{"formula": "amorphous InGaZnO4 of low density (5.53 g/cm³)", "case": "In atom (bonded to 5 O and 1 H; to 5 O without the defect; 2.15 Å from the defect) at an O vacancy holding one H (charge -1; as H on metal; the missing O was bonded to 1 In, 1 Ga and 1 Zn; nearest metals Zn at 1.8 Å, In at 2.4 Å, Ga at 2.8 Å, In at 2.9 Å and Zn at 3.0 Å)", "xc": "LAK on r2SCAN geometries", "remark": "such values missed their lab check, which had only other elements; a learned potential made the glass; metals trap two of the electrons, and in HSE06 such forms are almost never as stable as charge +1; includes a lasting rearrangement of the glass", "¹¹⁵In NMR quadrupolar coupling parameter C_Q [MHz]": 170}